Simulation summary

crystal; symmetry; method; bulk modulus K [GPa]
ordered PbS0.25Se0.75; No. 65; PET-OMAD-S (machine-learned potential); 49